Calculated properties

Calculations on half-Heusler BiCoZr with DFT (PBEsol) yield a calculated band gap of 1.03 eV.
Calculations on a thin film exposing the (111) face of Ag2O (~11 Å thick, outermost O replaced by Se) with r2SCAN meta-GGA yield a calculated band gap of 0.88 eV.